Calculated properties

Task: estimate the r²SCAN+rVV10 with HSE06 band edges result for a S interstitial in triclinic DyPSe3S (P-1, No. 2) (in the growth regime where the defect forms most readily).
Answer: ΔHf (EF = E_VBM + Eg/2) 0.87 eV

Q: What does HSE06 give for H in an interstitial position in monoclinic Ag2CdSiTe2Se2 (C2, No. 5)?
A: The (+/−) thermodynamic transition level above the valence band edge is 0.77 eV and the (+/−) thermodynamic transition level below the conduction band edge is 0.56 eV.

Q: What does r²SCAN with HSE06 band edges give for Se-site N in rhombohedral HgGa4P4Se (R3m, No. 160) (in the growth regime where the defect forms most readily)?
A: The formation energy at the VBM for charge state +1 is 3.70 eV, the formation energy at the VBM for charge state 0 is 3.26 eV and the formation energy at the VBM for charge state -1 is 3.31 eV.

Q: What does r²SCAN with HSE06 band edges give for Nb on Ti's site in dolomite-type BaTi(BO3)2 (R-3) (remark: further charges may be stable; The perfect crystal gains by a distortion that a defect or a carrier set off in another calculation, so it is probably unstable at 0 K, and these numbers are for the undistorted form)?
A: The unpaired electron count at charge +1 is 0.00 and the unpaired electron count at charge 0 is 1.

Task: estimate the r²SCAN result for the (100) surface plane of C15b MgCu4Sn (terminated by a half-occupied layer of Mg over 2 Cu).
Answer: surface energy σ 1.4 J/m^2

Q: What does r²SCAN give for the (010) surface plane of monoclinic Pb2ZrTiO6 (lead zirconium titanium oxide) (Cm, No. 8) (terminated by a half-occupied layer of O over Pb2ZrTiO2)?
A: The occupied surface-state energy referenced to the valence band top is 0.23 eV and the directionally averaged tensile surface stress is 1.5 N/m.

Task: estimate the r²SCAN result for the (101) surface plane of tetragonal Ba3ZrRuO7 (barium zirconium ruthenium oxide) (I4mm, No. 107) (terminated by a half-occupied layer of Ba over O and RuO and, on the other side, terminated by a half-occupied layer of Ba over O, Ba and O).
Answer: mean specific surface energy 1.04 J/m^2 and average isotropic surface stress (positive = tensile) 1.2 N/m

Q: What does r²SCAN give for Li migration by the interstitial mechanism in SiC (3C, charge +1) (remark: this method missed its lab check)?
A: The migration energy for three-dimensional diffusion is 2.03 eV.

Q: What does r²SCAN+rVV10 give for the (100) surface of TlBi2Cl7 (P-1) (ending in Cl over Tl and Cl, from the bulk band edges)?
A: The electron affinity is 3.5 eV.

Q: What does HSE06 give for a K interstitial in rhombohedral K4BeP2 (potassium beryllium phosphide) (R-3m, No. 166)?
A: The (+/0) thermodynamic transition level above the valence band edge is 1.81 eV and the (+/0) thermodynamic transition level below the conduction band edge is 0.08 eV.

Q: What does PBE0 give for the O–P complex (O_N–P_Si) in beta-Si3N4?
A: The association energy (O_N^+ + P_Si^+ → (O_N-P_Si)^2+, isolated defects minus complex) is -1.30 eV.

Task: estimate the HSE06 result for Te-site N in rhombohedral TlLuTe2 (thallium lutetium telluride) (R-3m, No. 166).
Answer: (0/−) thermodynamic transition level above the valence band edge 0.00 eV and (0/−) thermodynamic transition level below the conduction band edge 0.96 eV

Task: estimate the r²SCAN+rVV10 result for cubic K4GeSe4 (P-43n, No. 218).
Answer: atomic volume 32 Å^3/atom

Task: estimate the r²SCAN+U result for the (021) surface plane of monoclinic Ba3MnSb2O9 (C2/c, No. 15) (terminated by BaO over a half-occupied layer of Mn and Ba2O6).
Answer: surface energy σ 1.0 J/m^2

Task: estimate the r²SCAN result for the (100) surface plane of monoclinic Na2TeO3 (P2_1/c, No. 14) (terminated by O over Na2TeO).
Answer: directionally averaged tensile surface stress 0.5 N/m

Task: estimate the r²SCAN result for the (201) surface of Zr2O(PO4)2 (Cmce) (ending in O (out of ZrO) over 2 O, OP, Zr (out of ZrO) and O).
Answer: shift of the outer O atoms toward the vacuum, relative to the slab midplane -0.14 angstrom

Task: estimate the r²SCAN+rVV10 result for tetragonal BaIrGe (barium iridium germanide) (P4/nmm, No. 129).
Answer: calculated monolayer band gap 0.00 eV

Q: What does r²SCAN+rVV10 give for monoclinic ordered ZrTe0.5Se1.5 (C2/m, No. 12)?
A: The E_exf per unit area is 18.3 meV Å⁻², the E_exf per atom is 78 meV atom⁻¹ and the ionisation energy of the monolayer is 5.32 eV.

Task: estimate the r²SCAN result for the (110) surface of AgPtTeO6 (C2/c) (ending in PtO (out of PtTeO2) over half a plane of O, half a plane of O, TeO (out of PtTeO2) and O, from the bulk band edges).
Answer: ionization potential (IP) 6.3 eV

Q: What does r²SCAN give for a dilute solid solution of iron in tetragonal Ti8AlC4 (titanium aluminum carbide) (I4/m, No. 87) (remark: it replaces Al; with a chemical potential of -0.95 eV for the replaced atom)?
A: The solution energy relative to the elemental solute is 0.82 eV.

Q: What does r²SCAN+rVV10 give for the (100) surface plane of tetragonal Ba4InP4 (barium indium phosphide) (P4_2/nmc, No. 137) (terminated by Ba (out of BaP) over P (out of BaP) and Ba2InP2)?
A: The shift of the outer Ba atoms toward the vacuum, relative to the slab midplane is -0.12 angstrom.

Task: estimate the r²SCAN+rVV10 with HSE06 band edges result for Cd-site In in tetragonal MgHgCd2S4 (magnesium mercury cadmium sulfide) (I-42m, No. 121) (in the growth regime where the defect forms most readily).
Answer: formation energy at the VBM for charge state +1 -1.34 eV and formation energy at the VBM for charge state 0 0.85 eV

Q: What does r²SCAN give for the (10-10) surface plane of hexagonal Ca2PdGe3 (calcium palladium germanide) (P6/mmm, No. 191) (terminated by a half-occupied layer of Ca over PdGe)?
A: The shift of the outer Ca atoms toward the vacuum, relative to the slab midplane is -0.48 angstrom.

Task: estimate the r²SCAN result for the (0001) surface of Co2Al2Si (P-3m1) (ending in Al over Co).
Answer: shift of the outer Al atoms toward the vacuum, relative to the slab midplane -0.03 angstrom